Computed values

DFT-PBEsol predicts that ordered Mg0.25Cd0.25Zn0.5 [No. 139] (on the lattice of MgAuZn2) has a resistivity times mean free path, ρλ (in the basal plane) of 8.061 10⁻¹⁶ Ω m² and a resistivity times mean free path, ρλ (along c) of 7.478 10⁻¹⁶ Ω m². hybrid DFT (HSE06) predicts that ordered AgAl0.5Ga0.5STe [No. 1] has a volume of 25.8 Å³/atom. DFT (LDA) gives ordered In0.6Al0.4P0.8Sb0.2 [No. 44] a calculated smallest direct gap of 0.495 eV. SevenNet-0 (machine-learned potential) predicts that CaAs2 [No. 63] (remark: doubtful: it relaxed to a cell whose proportions differ from the given one's by over 8%) has an energy relative to the P21/m structure of 29.21 meV/atom.